First-principles data

- monoclinic BeSiAsP (Cc), neutral silicon vacancy (V_Si), Si-rich conditions: r2SCAN (remark: ends as As on Si's site beside a vacancy of As) formation energy 3.2 eV
- cubic Ba2MgMoO6 (Fm-3m), neutral oxygen vacancy (V_O), O-rich conditions: r2SCAN formation energy 4.9 eV